Relaxed structures from a DFT study of the reaction O-Si(OEt)3* + H2O2 → O-Si(OEt)2(OOH)* + EtOH (co-reactant's ligand exchange; following O-H* + Si(OEt)4 → O-Si(OEt)3* + EtOH; the grafted Si is bonded to one O of the surface) on α-cristobalite SiO2(101) with 4.9 single silanols per nm²

They can include metastable forms, forms that only their symmetry keeps from distorting, and reference structures, such as a clean host or a free molecule. Many lattices were held, and may come from another functional. Learned potentials proposed many of the starting structures, and made any amorphous part.

A slab (6 C, 32 H, 69 O and 33 Si atoms), relaxed in r2SCAN+rVV10 with the first 40 atoms held:
140
Lattice="12.8567 0 0 -2.0524 12.6918 0 0 0 25" pbc="T T F"
H 7.08 2.814 6
H 3.353 5.987 6
H -0.375 9.16 6
H 8.755 12.333 6
H 1.73 0.184 6.474
H 10.859 3.357 6.474
H 7.132 6.53 6.474
H 3.405 9.703 6.474
O 5.86 1.102 7.332
O 2.133 4.275 7.332
O 11.262 7.448 7.332
O 7.535 10.621 7.332
Si 6.589 2.542 7.355
Si 2.862 5.715 7.355
Si -0.866 8.888 7.355
Si 8.264 12.061 7.355
Si 2.254 0.294 7.843
O 9.266 0.518 7.774
Si 11.383 3.467 7.843
O 5.539 3.691 7.774
Si 7.656 6.64 7.843
O 1.812 6.864 7.774
Si 3.929 9.813 7.843
O 10.942 10.037 7.774
O 0 2.816 7.898
O 9.129 5.989 7.898
O 5.402 9.162 7.898
O 1.675 12.335 7.898
Si 5.232 0.017 8.345
O 2.383 1.84 8.29
Si 1.505 3.19 8.345
O 11.512 5.013 8.29
Si 10.634 6.363 8.345
O 7.785 8.186 8.29
Si 6.907 9.536 8.345
O 4.058 11.358 8.29
O 7.806 2.577 8.414
O 4.078 5.75 8.414
O 0.351 8.923 8.414
O 9.48 12.096 8.414
Si 9.102 1.721 8.845
Si 5.381 4.893 8.846
O 10.411 2.67 8.867
O 6.68 5.851 8.866
Si 1.65 8.064 8.856
O 2.953 9.02 8.868
Si 10.774 11.24 8.853
O -0.77 12.184 8.869
O 5.263 0.618 9.849
O 1.56 3.798 9.839
O 10.693 7.012 9.818
O 6.928 10.171 9.83
O 8.857 1.155 10.332
O 5.208 4.292 10.334
O 1.458 7.492 10.36
O 10.512 10.7 10.354
O 0.151 2.079 11.241
O 9.273 5.285 11.18
O 5.473 8.505 11.235
Si 4.641 0.353 11.314
Si 0.919 3.503 11.288
Si 10.036 6.711 11.253
Si 6.28 9.911 11.283
O 1.78 11.635 11.27
O -0.12 4.697 11.62
O 8.993 7.887 11.606
O 3.637 1.563 11.684
O 5.286 11.118 11.665
Si 9.416 1.333 11.838
O 10.876 0.661 11.936
Si 5.723 4.516 11.851
Si 1.938 7.653 11.899
Si 11.03 10.84 11.878
O -0.353 10.187 11.965
O 7.196 3.901 12.087
O 3.42 7.059 12.121
O 9.587 2.891 12.244
O 5.832 6.086 12.203
Si 8.745 4.265 12.331
O 2.006 9.209 12.343
Si 1.162 10.586 12.332
Si 12.378 1.077 12.358
O 2.074 3.526 12.424
O 11.195 6.712 12.383
Si 4.97 7.442 12.354
O 7.453 9.872 12.396
O -1.697 12.375 12.38
O 5.784 0.33 12.457
O 8.389 0.597 12.832
Si 3.432 2.728 12.794
O 4.686 3.748 12.818
Si -0.358 5.824 12.755
O 0.914 6.825 12.846
Si 8.765 9.005 12.755
O 10.035 10.006 12.848
Si 5.108 12.238 12.831
O 12.419 1.873 13.769
O 8.959 4.989 13.782
O 5.158 8.068 13.841
O 1.21 11.276 13.79
H 9.861 4.94 14.134
H 6.066 8.24 14.127
H -0.461 4.16 14.233
O -0.709 5.094 14.168
H 8.657 7.316 14.21
O 8.466 8.264 14.176
O 3.226 2.113 14.282
O 5.081 11.619 14.313
H -0.031 1.443 14.557
H 3.843 1.43 14.628
H 0.021 8.756 14.645
H 4.415 10.972 14.605
H -1.145 10.97 15.038
H 1.936 1.367 15.136
H 11.197 8.556 15.14
H 2.961 8.222 15.168
H 6.541 1.559 15.322
Si 1.726 11.261 15.315
O 1.221 0.771 15.462
C -0.678 8.904 15.475
O 2.979 10.251 15.532
O 4.356 0.068 15.596
C -0.781 10.358 15.867
C 2.943 8.896 16.029
H 5.305 2.517 16.172
C 6.006 1.685 16.267
H -0.359 8.28 16.314
O 0.492 10.9 16.313
H 5.063 8.869 16.374
C 5.296 0.409 16.643
H 2.009 8.748 16.578
H -1.466 10.49 16.708
H 3.955 12.278 16.753
O 1.428 0.774 16.897
C 4.139 8.668 16.919
H 6.737 1.938 17.039
H -0.178 12.6 16.984
H 4.159 7.628 17.255
H 4.735 0.526 17.577
H 4.1 9.317 17.797

A slab (6 C, 32 H, 69 O and 33 Si atoms), relaxed in r2SCAN+rVV10 with the first 40 atoms held:
140
Lattice="12.8567 0 0 -2.0524 12.6918 0 0 0 25" pbc="T T F"
H 7.08 2.814 6
H 3.353 5.987 6
H -0.375 9.16 6
H 8.755 12.333 6
H 1.73 0.184 6.474
H 10.859 3.357 6.474
H 7.132 6.53 6.474
H 3.405 9.703 6.474
O 5.86 1.102 7.332
O 2.133 4.275 7.332
O 11.262 7.448 7.332
O 7.535 10.621 7.332
Si 6.589 2.542 7.355
Si 2.862 5.715 7.355
Si -0.866 8.888 7.355
Si 8.264 12.061 7.355
Si 2.254 0.294 7.843
O 9.266 0.518 7.774
Si 11.383 3.467 7.843
O 5.539 3.691 7.774
Si 7.656 6.64 7.843
O 1.812 6.864 7.774
Si 3.929 9.813 7.843
O 10.942 10.037 7.774
O 0 2.816 7.898
O 9.129 5.989 7.898
O 5.402 9.162 7.898
O 1.675 12.335 7.898
Si 5.232 0.017 8.345
O 2.383 1.84 8.29
Si 1.505 3.19 8.345
O 11.512 5.013 8.29
Si 10.634 6.363 8.345
O 7.785 8.186 8.29
Si 6.907 9.536 8.345
O 4.058 11.358 8.29
O 7.806 2.577 8.414
O 4.078 5.75 8.414
O 0.351 8.923 8.414
O 9.48 12.096 8.414
Si 5.381 4.893 8.848
Si 9.106 1.72 8.85
O 10.41 2.675 8.866
O 6.681 5.851 8.866
Si 1.649 8.063 8.85
O 2.952 9.02 8.868
Si 10.778 11.238 8.852
O -0.774 12.192 8.868
O 5.251 0.648 9.836
O 1.521 3.82 9.826
O 10.685 7.018 9.816
O 6.913 10.179 9.83
O 8.904 1.156 10.347
O 5.214 4.3 10.342
O 1.45 7.455 10.334
O 10.562 10.658 10.345
O 9.264 5.323 11.209
Si 4.611 0.411 11.299
O 0.114 2.16 11.316
Si 0.887 3.579 11.284
Si 10.022 6.753 11.255
O 5.465 8.549 11.274
Si 6.273 9.952 11.295
O 1.746 11.7 11.264
O -0.144 4.778 11.617
O 8.98 7.936 11.592
O 3.61 1.637 11.655
O 5.285 11.166 11.677
Si 9.425 1.354 11.868
Si 5.732 4.55 11.857
Si 1.956 7.664 11.858
Si 11.072 10.838 11.871
O -0.313 10.198 12.045
O 10.886 0.7 12.052
O 7.197 3.922 12.111
O 3.425 7.034 12.078
O 5.852 6.12 12.189
O 2.073 9.234 12.209
O 9.585 2.919 12.253
Si 1.224 10.602 12.335
O -1.663 12.393 12.283
O 5.765 0.408 12.431
Si 12.418 1.082 12.398
O 2.083 3.649 12.369
Si 8.746 4.292 12.352
O 11.177 6.783 12.39
Si 4.956 7.457 12.36
O 7.457 9.925 12.399
O 8.372 0.627 12.845
Si 3.416 2.818 12.75
O 4.691 3.798 12.84
Si -0.365 5.911 12.752
O 0.916 6.897 12.837
Si 8.769 9.051 12.751
O 10.046 10.044 12.843
Si 5.066 12.291 12.832
O 8.958 4.999 13.812
O 1.462 11.201 13.797
O -0.253 1.772 13.858
O 5.08 8.038 13.867
H 9.869 4.982 14.144
O 3.194 2.198 14.239
O -0.72 5.203 14.178
H 8.649 7.36 14.205
H 5.953 8.31 14.176
O 8.487 8.312 14.175
H 2.534 1.444 14.278
H -0.322 4.34 14.348
O 4.965 11.685 14.315
H 0.078 1.253 14.61
H 0.009 8.72 14.653
H 4.135 11.367 14.73
O 2.057 0.007 14.848
H 6.419 1.754 14.885
H 2.966 9.025 15.027
H 11.242 8.315 15.222
H -1.342 10.766 15.191
H 3.91 1.28 15.27
Si 1.365 11.613 15.377
C -0.658 8.752 15.52
O 4.218 0.486 15.815
C 6.111 2.007 15.902
H 5.466 2.888 15.867
O 2.808 10.906 15.887
O 1.335 0.611 15.978
C 2.957 9.486 16.023
C -0.876 10.173 15.988
H 5.098 9.644 16.208
H -0.223 8.137 16.311
O 0.362 10.785 16.401
H 7.008 2.267 16.469
C 5.436 0.839 16.572
H 2.104 9.09 16.582
H -0.819 12.527 16.558
H 4.001 12.639 16.587
C 4.254 9.204 16.745
H 4.418 8.125 16.813
H -1.541 10.189 16.859
H 5.101 1.076 17.584
H 4.229 9.621 17.756

A slab (6 C, 32 H, 69 O and 33 Si atoms), relaxed in r2SCAN+rVV10 with the first 40 atoms held:
140
Lattice="12.8567 0 0 -2.0524 12.6918 0 0 0 25" pbc="T T F"
H 7.08 2.814 6
H 3.353 5.987 6
H -0.375 9.16 6
H 8.755 12.333 6
H 1.73 0.184 6.474
H 10.859 3.357 6.474
H 7.132 6.53 6.474
H 3.405 9.703 6.474
O 5.86 1.102 7.332
O 2.133 4.275 7.332
O 11.262 7.448 7.332
O 7.535 10.621 7.332
Si 6.589 2.542 7.355
Si 2.862 5.715 7.355
Si -0.866 8.888 7.355
Si 8.264 12.061 7.355
Si 2.254 0.294 7.843
O 9.266 0.518 7.774
Si 11.383 3.467 7.843
O 5.539 3.691 7.774
Si 7.656 6.64 7.843
O 1.812 6.864 7.774
Si 3.929 9.813 7.843
O 10.942 10.037 7.774
O 0 2.816 7.898
O 9.129 5.989 7.898
O 5.402 9.162 7.898
O 1.675 12.335 7.898
Si 5.232 0.017 8.345
O 2.383 1.84 8.29
Si 1.505 3.19 8.345
O 11.512 5.013 8.29
Si 10.634 6.363 8.345
O 7.785 8.186 8.29
Si 6.907 9.536 8.345
O 4.058 11.358 8.29
O 7.806 2.577 8.414
O 4.078 5.75 8.414
O 0.351 8.923 8.414
O 9.48 12.096 8.414
Si 9.106 1.72 8.849
Si 5.38 4.892 8.848
O 10.41 2.674 8.866
O 6.68 5.85 8.866
Si 1.65 8.063 8.852
O 2.952 9.02 8.867
Si 10.778 11.238 8.853
O -0.774 12.192 8.868
O 5.258 0.65 9.833
O 1.525 3.82 9.827
O 10.683 7.017 9.817
O 6.905 10.181 9.828
O 8.901 1.155 10.345
O 5.21 4.294 10.34
O 1.454 7.465 10.342
O 10.562 10.664 10.349
O 9.244 5.335 11.21
Si 4.607 0.41 11.289
O 0.098 2.166 11.305
Si 0.88 3.582 11.28
Si 10.013 6.76 11.255
O 5.455 8.556 11.278
Si 6.262 9.962 11.293
O 1.744 11.698 11.25
O 3.599 1.637 11.626
O -0.143 4.787 11.608
O 8.98 7.951 11.588
O 5.274 11.177 11.673
Si 9.415 1.361 11.866
Si 5.722 4.547 11.855
Si 1.948 7.676 11.87
Si 11.065 10.847 11.878
O 10.875 0.705 12.058
O 7.186 3.922 12.119
O 3.416 7.049 12.101
O -0.319 10.211 12.056
O 9.579 2.929 12.243
O 5.837 6.118 12.179
O 2.062 9.245 12.227
Si 1.219 10.617 12.34
O -1.67 12.405 12.286
O 5.752 0.419 12.428
Si 12.407 1.092 12.393
O 2.07 3.637 12.376
Si 8.735 4.299 12.352
O 11.166 6.779 12.393
Si 4.954 7.461 12.366
O 7.451 9.943 12.392
Si 3.408 2.805 12.733
Si 8.757 9.065 12.746
O 8.358 0.64 12.843
O 4.678 3.79 12.837
Si -0.372 5.912 12.751
O 0.901 6.906 12.842
O 10.036 10.054 12.846
Si 5.055 12.302 12.829
O -0.258 1.793 13.849
O 8.951 4.998 13.814
O 1.461 11.256 13.785
O 5.111 8.032 13.873
H 9.864 4.985 14.141
H 2.566 1.351 14.222
O 3.196 2.139 14.21
O -0.72 5.18 14.167
H 8.658 7.38 14.213
H 5.996 8.276 14.172
O 8.442 8.32 14.161
H -0.363 4.291 14.292
O 4.952 11.7 14.314
H 0.077 1.274 14.6
H -0.466 8.803 14.644
H 4.124 11.367 14.726
H 6.351 1.809 14.914
O -0.002 12.689 14.879
H 3.025 9.015 14.997
H 3.967 1.232 15.225
Si 1.352 11.569 15.391
H 10.862 8.521 15.488
H -1.445 10.943 15.487
C -0.959 8.849 15.621
O 4.194 0.48 15.861
O 2.825 10.891 15.858
O 1.277 0.577 15.981
C 6.075 2.014 15.951
H 5.422 2.89 15.976
C 3.005 9.473 15.994
H 5.143 9.678 16.181
C -0.934 10.259 16.17
H 1.858 1.291 16.293
H -0.453 8.154 16.295
O 0.42 10.674 16.382
H 6.99 2.259 16.496
H 2.159 9.06 16.55
H 4.014 12.62 16.547
C 5.437 0.81 16.592
C 4.308 9.218 16.716
H 4.497 8.144 16.78
H -1.438 10.313 17.14
H 5.133 0.995 17.624
H 4.273 9.63 17.728

A slab (6 C, 32 H, 69 O and 33 Si atoms), relaxed in r2SCAN+rVV10 with the first 40 atoms held:
140
Lattice="12.8567 0 0 -2.0524 12.6918 0 0 0 25" pbc="T T F"
H 7.08 2.814 6
H 3.353 5.987 6
H -0.375 9.16 6
H 8.755 12.333 6
H 1.73 0.184 6.474
H 10.859 3.357 6.474
H 7.132 6.53 6.474
H 3.405 9.703 6.474
O 5.86 1.102 7.332
O 2.133 4.275 7.332
O 11.262 7.448 7.332
O 7.535 10.621 7.332
Si 6.589 2.542 7.355
Si 2.862 5.715 7.355
Si -0.866 8.888 7.355
Si 8.264 12.061 7.355
Si 2.254 0.294 7.843
O 9.266 0.518 7.774
Si 11.383 3.467 7.843
O 5.539 3.691 7.774
Si 7.656 6.64 7.843
O 1.812 6.864 7.774
Si 3.929 9.813 7.843
O 10.942 10.037 7.774
O 0 2.816 7.898
O 9.129 5.989 7.898
O 5.402 9.162 7.898
O 1.675 12.335 7.898
Si 5.232 0.017 8.345
O 2.383 1.84 8.29
Si 1.505 3.19 8.345
O 11.512 5.013 8.29
Si 10.634 6.363 8.345
O 7.785 8.186 8.29
Si 6.907 9.536 8.345
O 4.058 11.358 8.29
O 7.806 2.577 8.414
O 4.078 5.75 8.414
O 0.351 8.923 8.414
O 9.48 12.096 8.414
Si 9.107 1.722 8.846
Si 5.382 4.895 8.846
Si 10.773 11.238 8.849
O 10.412 2.673 8.866
O 6.681 5.852 8.864
Si 1.65 8.064 8.854
O 2.952 9.021 8.868
O -0.773 12.185 8.871
O 1.55 3.799 9.838
O 10.693 7.021 9.813
O 6.933 10.17 9.828
O 5.23 0.618 9.854
O 8.905 1.156 10.341
O 5.217 4.302 10.336
O 1.453 7.477 10.347
O 10.505 10.669 10.337
O 9.295 5.276 11.172
Si 10.04 6.711 11.248
Si 4.64 0.364 11.34
O 0.194 2.079 11.293
Si 0.942 3.518 11.303
O 5.484 8.531 11.275
Si 6.295 9.932 11.289
O 1.791 11.641 11.326
O -0.121 4.687 11.644
O 8.983 7.875 11.604
O 5.317 11.157 11.649
Si 9.458 1.339 11.85
O 3.627 1.56 11.751
Si 5.746 4.542 11.847
Si 11.058 10.777 11.849
Si 1.964 7.632 11.878
O -0.326 10.12 11.904
O 10.923 0.673 11.991
O 7.215 3.907 12.074
O 3.442 7.019 12.062
O 5.872 6.11 12.199
O 9.611 2.897 12.262
Si 8.762 4.269 12.331
O 2.053 9.19 12.308
Si 1.172 10.539 12.333
O -1.651 12.315 12.34
O 5.815 0.37 12.449
Si 12.452 1.026 12.364
O 2.109 3.568 12.416
O 11.204 6.721 12.371
Si 4.97 7.443 12.366
O 7.484 9.903 12.387
O 8.434 0.595 12.837
Si 3.459 2.766 12.827
O 4.708 3.788 12.819
Si -0.349 5.843 12.754
O 0.937 6.82 12.831
Si 8.767 8.997 12.752
O 10.066 9.966 12.841
Si 5.128 12.264 12.825
O -0.236 1.739 13.822
O 8.966 5.005 13.777
O 1.152 11.169 13.814
O 5.074 8.038 13.871
H 9.869 4.971 14.131
O -0.724 5.16 14.187
H 8.602 7.31 14.198
H 5.947 8.308 14.183
O 8.442 8.264 14.169
O 5.075 11.615 14.29
O 3.374 2.264 14.358
H -0.297 4.318 14.389
H -0.707 8.423 14.395
H 6.489 2.687 14.527
H -0.099 1.175 14.588
H 3.048 1.393 14.66
H 4.23 11.345 14.704
H 7.971 2.128 15.304
H 10.677 8.231 15.356
C -1.109 8.443 15.411
H -1.333 10.589 15.433
Si 1.365 11.146 15.413
C 6.984 2.562 15.494
O 2.898 0.001 15.726
O 2.932 10.922 15.748
H 4.477 2.459 15.836
H 6.077 0.659 15.928
H 7.115 3.548 15.947
H -0.62 7.66 15.994
C -0.883 9.793 16.042
H 4.044 9.259 16.191
O 0.529 10.022 16.195
C 6.18 1.648 16.389
O 4.878 2.186 16.683
C 3.498 10.029 16.744
H -1.323 9.848 17.042
H 3.828 0.978 17.072
H 5.206 11.293 17.092
O 3.154 0.235 17.153
H 2.681 9.553 17.29
H 6.667 1.513 17.36
C 4.406 10.811 17.659
H 3.843 11.575 18.2
H 4.86 10.135 18.389

A slab (6 C, 32 H, 69 O and 33 Si atoms), relaxed in r2SCAN+rVV10 with the first 40 atoms held:
140
Lattice="12.8567 0 0 -2.0524 12.6918 0 0 0 25" pbc="T T F"
H 7.08 2.814 6
H 3.353 5.987 6
H -0.375 9.16 6
H 8.755 12.333 6
H 1.73 0.184 6.474
H 10.859 3.357 6.474
H 7.132 6.53 6.474
H 3.405 9.703 6.474
O 5.86 1.102 7.332
O 2.133 4.275 7.332
O 11.262 7.448 7.332
O 7.535 10.621 7.332
Si 6.589 2.542 7.355
Si 2.862 5.715 7.355
Si -0.866 8.888 7.355
Si 8.264 12.061 7.355
Si 2.254 0.294 7.843
O 9.266 0.518 7.774
Si 11.383 3.467 7.843
O 5.539 3.691 7.774
Si 7.656 6.64 7.843
O 1.812 6.864 7.774
Si 3.929 9.813 7.843
O 10.942 10.037 7.774
O 0 2.816 7.898
O 9.129 5.989 7.898
O 5.402 9.162 7.898
O 1.675 12.335 7.898
Si 5.232 0.017 8.345
O 2.383 1.84 8.29
Si 1.505 3.19 8.345
O 11.512 5.013 8.29
Si 10.634 6.363 8.345
O 7.785 8.186 8.29
Si 6.907 9.536 8.345
O 4.058 11.358 8.29
O 7.806 2.577 8.414
O 4.078 5.75 8.414
O 0.351 8.923 8.414
O 9.48 12.096 8.414
Si 9.105 1.72 8.849
Si 5.38 4.892 8.848
Si 10.773 11.24 8.848
O 10.41 2.673 8.865
O 6.68 5.85 8.865
Si 1.65 8.065 8.854
O 2.954 9.02 8.868
O -0.771 12.184 8.87
O 5.261 0.63 9.845
O 1.538 3.81 9.832
O 10.695 7.01 9.819
O 6.927 10.169 9.831
O 8.893 1.152 10.341
O 5.205 4.295 10.336
O 10.506 10.681 10.34
O 1.456 7.494 10.357
O 9.291 5.274 11.185
O 5.495 8.495 11.248
O 1.787 11.636 11.246
Si 4.64 0.358 11.311
O 0.169 2.088 11.274
Si 0.917 3.523 11.291
Si 10.041 6.707 11.255
Si 6.291 9.907 11.289
O -0.13 4.706 11.638
O 8.986 7.876 11.605
O 3.629 1.558 11.7
O 5.291 11.107 11.675
Si 9.441 1.327 11.854
Si 5.728 4.508 11.853
Si 1.949 7.655 11.891
O -0.337 10.156 11.925
Si 11.046 10.813 11.855
O 10.907 0.671 11.988
O 7.205 3.895 12.071
O 3.428 7.052 12.1
O 5.836 6.076 12.217
O 9.593 2.886 12.265
Si 8.75 4.259 12.335
O 2.031 9.214 12.331
Si 1.17 10.58 12.301
O -1.664 12.347 12.349
O 5.788 0.326 12.449
Si 12.428 1.059 12.384
O 2.101 3.587 12.389
O 11.196 6.726 12.388
Si 4.974 7.433 12.359
O 7.471 9.876 12.396
O 8.403 0.58 12.83
Si 3.421 2.743 12.79
O 4.702 3.73 12.824
Si -0.354 5.845 12.765
O 0.922 6.841 12.844
Si 8.775 8.997 12.753
O 10.056 9.987 12.837
Si 5.11 12.236 12.832
O 12.552 1.795 13.816
O 8.945 4.989 13.786
O 1.193 11.283 13.754
O 5.129 8.057 13.851
H 6.025 8.263 14.148
H 9.838 4.929 14.157
O -0.708 5.153 14.196
H 8.653 7.311 14.209
O 8.488 8.264 14.179
O 3.142 2.162 14.273
O 5.072 11.626 14.32
H -0.357 4.267 14.361
H 0.067 1.326 14.594
H 3.669 1.408 14.634
H 4.355 11.059 14.648
H 0.004 8.77 14.68
H -1.251 10.952 14.877
H 2.904 8.356 15.134
H 11.17 8.539 15.125
Si 1.63 11.33 15.301
C -0.732 8.945 15.471
O 4.227 0.151 15.555
H 6.669 1.27 15.611
H 2.034 2.253 15.634
O 2.887 10.36 15.627
C -0.9 10.416 15.765
H 5.42 2.515 15.85
C 2.866 8.974 16.036
O 0.832 0.851 16.082
O 0.324 11.042 16.23
H 1.483 0.157 16.3
C 5.936 1.671 16.314
H -0.426 8.394 16.363
H 4.981 8.973 16.4
O 1.529 2.068 16.46
H 1.929 8.778 16.564
H -1.629 10.573 16.564
C 4.958 0.599 16.725
C 4.057 8.714 16.92
H 6.467 2.04 17.195
H 4.099 7.655 17.184
H 3.425 12.429 17.158
H 4.224 0.975 17.446
H 3.995 9.301 17.84

A slab (6 C, 32 H, 69 O and 33 Si atoms), relaxed in r2SCAN+rVV10 with the first 40 atoms held:
140
Lattice="12.8567 0 0 -2.0524 12.6918 0 0 0 25" pbc="T T F"
H 7.08 2.814 6
H 3.353 5.987 6
H -0.375 9.16 6
H 8.755 12.333 6
H 1.73 0.184 6.474
H 10.859 3.357 6.474
H 7.132 6.53 6.474
H 3.405 9.703 6.474
O 5.86 1.102 7.332
O 2.133 4.275 7.332
O 11.262 7.448 7.332
O 7.535 10.621 7.332
Si 6.589 2.542 7.355
Si 2.862 5.715 7.355
Si -0.866 8.888 7.355
Si 8.264 12.061 7.355
Si 2.254 0.294 7.843
O 9.266 0.518 7.774
Si 11.383 3.467 7.843
O 5.539 3.691 7.774
Si 7.656 6.64 7.843
O 1.812 6.864 7.774
Si 3.929 9.813 7.843
O 10.942 10.037 7.774
O 0 2.816 7.898
O 9.129 5.989 7.898
O 5.402 9.162 7.898
O 1.675 12.335 7.898
Si 5.232 0.017 8.345
O 2.383 1.84 8.29
Si 1.505 3.19 8.345
O 11.512 5.013 8.29
Si 10.634 6.363 8.345
O 7.785 8.186 8.29
Si 6.907 9.536 8.345
O 4.058 11.358 8.29
O 7.806 2.577 8.414
O 4.078 5.75 8.414
O 0.351 8.923 8.414
O 9.48 12.096 8.414
Si 9.102 1.721 8.845
Si 5.381 4.892 8.846
O 10.41 2.67 8.866
O 6.68 5.851 8.865
Si 1.65 8.065 8.855
O 2.954 9.02 8.868
Si 10.774 11.241 8.852
O -0.77 12.184 8.869
O 5.262 0.62 9.849
O 1.562 3.8 9.838
O 10.694 7.01 9.819
O 6.931 10.171 9.829
O 8.855 1.156 10.332
O 5.205 4.292 10.333
O 1.455 7.49 10.357
O 10.515 10.699 10.353
O 0.155 2.079 11.237
O 9.277 5.283 11.185
O 5.477 8.502 11.232
Si 4.642 0.351 11.315
Si 0.922 3.504 11.287
Si 10.04 6.709 11.255
Si 6.282 9.909 11.281
O 1.781 11.633 11.264
O -0.12 4.696 11.618
O 8.996 7.886 11.608
O 3.637 1.559 11.696
O 5.286 11.115 11.661
Si 9.416 1.331 11.837
Si 5.723 4.515 11.85
O 10.877 0.661 11.93
Si 1.941 7.65 11.894
Si 11.032 10.841 11.878
O -0.351 10.188 11.969
O 7.196 3.899 12.081
O 3.423 7.055 12.108
O 9.585 2.888 12.249
O 5.835 6.085 12.202
Si 8.744 4.262 12.333
Si 4.971 7.44 12.349
O 2.011 9.207 12.336
Si 1.167 10.583 12.328
Si 12.379 1.079 12.353
O 2.076 3.529 12.423
O 11.2 6.713 12.384
O 7.454 9.869 12.395
O -1.696 12.377 12.378
O 5.785 0.323 12.459
O 8.392 0.588 12.83
Si 3.432 2.729 12.8
O 4.686 3.75 12.818
Si -0.353 5.823 12.754
O 0.919 6.823 12.844
Si 8.767 9.005 12.756
O 10.035 10.008 12.847
Si 5.11 12.233 12.829
O 12.417 1.876 13.764
O 8.948 4.985 13.786
O 5.147 8.068 13.837
O 1.227 11.272 13.786
H 9.846 4.933 14.146
H 6.05 8.257 14.126
H -0.457 4.158 14.231
O -0.701 5.094 14.169
H 8.652 7.316 14.21
O 8.473 8.266 14.179
O 3.225 2.127 14.293
O 5.086 11.606 14.309
H -0.036 1.438 14.549
H 3.818 1.418 14.632
H 0.025 8.712 14.632
H 4.405 10.981 14.612
H -1.135 10.936 14.951
H 2.983 8.274 15.144
H 11.191 8.519 15.098
H 1.922 1.375 15.173
Si 1.708 11.27 15.322
C -0.691 8.876 15.443
O 1.204 0.759 15.451
O 4.303 0.09 15.611
O 2.979 10.291 15.58
C -0.802 10.338 15.803
C 2.941 8.917 16.027
H -0.387 8.273 16.302
O 0.455 10.882 16.288
H 5.053 8.888 16.416
H 5.477 1.507 16.471
H 1.996 8.745 16.549
H 4.124 12.573 16.468
C 5.258 0.449 16.637
H -1.518 10.487 16.616
O 1.337 0.724 16.894
C 4.118 8.668 16.934
H -0.249 12.56 16.979
H 4.135 7.619 17.24
H 4.058 9.292 17.829
C 4.699 0.22 18.021
H 3.785 0.799 18.174
H 2.423 11.852 18.185
H 5.433 0.526 18.77

A slab (6 C, 32 H, 69 O and 33 Si atoms), relaxed in r2SCAN+rVV10 with the first 40 atoms held:
140
Lattice="12.8567 0 0 -2.0524 12.6918 0 0 0 25" pbc="T T F"
H 7.08 2.814 6
H 3.353 5.987 6
H -0.375 9.16 6
H 8.755 12.333 6
H 1.73 0.184 6.474
H 10.859 3.357 6.474
H 7.132 6.53 6.474
H 3.405 9.703 6.474
O 5.86 1.102 7.332
O 2.133 4.275 7.332
O 11.262 7.448 7.332
O 7.535 10.621 7.332
Si 6.589 2.542 7.355
Si 2.862 5.715 7.355
Si -0.866 8.888 7.355
Si 8.264 12.061 7.355
Si 2.254 0.294 7.843
O 9.266 0.518 7.774
Si 11.383 3.467 7.843
O 5.539 3.691 7.774
Si 7.656 6.64 7.843
O 1.812 6.864 7.774
Si 3.929 9.813 7.843
O 10.942 10.037 7.774
O 0 2.816 7.898
O 9.129 5.989 7.898
O 5.402 9.162 7.898
O 1.675 12.335 7.898
Si 5.232 0.017 8.345
O 2.383 1.84 8.29
Si 1.505 3.19 8.345
O 11.512 5.013 8.29
Si 10.634 6.363 8.345
O 7.785 8.186 8.29
Si 6.907 9.536 8.345
O 4.058 11.358 8.29
O 7.806 2.577 8.414
O 4.078 5.75 8.414
O 0.351 8.923 8.414
O 9.48 12.096 8.414
Si 9.104 1.72 8.847
Si 5.38 4.891 8.846
O 10.41 2.671 8.866
O 6.679 5.852 8.865
Si 1.65 8.062 8.855
O 2.952 9.021 8.868
Si 10.777 11.242 8.854
O -0.768 12.186 8.868
O 5.254 0.649 9.83
O 1.563 3.812 9.832
O 10.687 7.013 9.818
O 6.899 10.171 9.836
O 8.878 1.145 10.336
O 5.209 4.278 10.329
O 1.46 7.463 10.346
O 10.538 10.713 10.363
O 0.178 2.077 11.222
O 9.265 5.294 11.189
Si 4.635 0.385 11.292
Si 0.919 3.515 11.279
Si 10.037 6.716 11.258
O 5.488 8.511 11.288
Si 6.286 9.92 11.31
O 1.83 11.639 11.269
O -0.131 4.698 11.611
O 9.002 7.9 11.616
O 3.593 1.562 11.665
O 5.294 11.118 11.738
Si 9.445 1.333 11.84
Si 5.73 4.497 11.846
Si 1.952 7.625 11.881
Si 11.063 10.856 11.887
O 10.908 0.672 11.959
O -0.315 10.213 11.987
O 7.202 3.881 12.083
O 3.432 7.025 12.101
O 9.6 2.894 12.234
O 5.844 6.066 12.192
Si 8.748 4.26 12.333
O 2.042 9.19 12.282
Si 1.219 10.572 12.319
O 5.81 0.446 12.397
Si 12.416 1.099 12.368
O 2.078 3.562 12.412
O 11.199 6.716 12.382
Si 4.975 7.415 12.372
O 7.484 9.9 12.397
O -1.671 12.388 12.403
O 8.422 0.588 12.84
Si 3.415 2.731 12.774
O 4.692 3.722 12.811
Si -0.356 5.824 12.753
O 0.921 6.82 12.836
Si 8.789 9.023 12.761
Si 5.082 12.302 12.826
O 10.068 10.014 12.85
O 12.49 1.937 13.742
O 8.957 4.968 13.792
O 1.359 11.231 13.782
O 5.141 7.987 13.881
H 9.859 4.918 14.144
O -0.713 5.101 14.165
H 6.034 8.22 14.167
O 8.486 8.302 14.19
O 3.181 2.102 14.257
H -0.42 4.183 14.269
H 8.703 7.362 14.25
O 4.836 11.703 14.31
H 3.763 1.391 14.59
H -0.06 1.582 14.619
H 3.334 9.525 14.762
H 4.087 12.092 14.787
H -0.915 9.961 15.116
H 10.794 11.272 15.395
Si 1.35 11.359 15.382
H 1.992 2.396 15.548
O 2.316 12.668 15.636
H 2.629 8.193 15.686
C 2.978 9.227 15.752
C -1.209 10.741 15.828
O -0.134 11.716 15.95
H 1.111 0.497 16.139
O 0.529 1.294 16.098
O 1.833 10.025 16.135
H 5.508 2.307 16.21
O 1.466 2.368 16.379
H 4.904 8.712 16.527
H 6.654 1.003 16.588
C 4.071 9.373 16.78
H 4.451 10.398 16.804
C 5.731 1.495 16.907
C 4.587 0.516 16.971
H 10.487 9.457 17.08
C -1.537 10.158 17.178
H 3.661 1.002 17.294
H -0.675 9.628 17.585
H 2.752 12.375 17.649
H 3.703 9.107 17.773
H 5.9 1.932 17.894
H 11.026 10.947 17.874
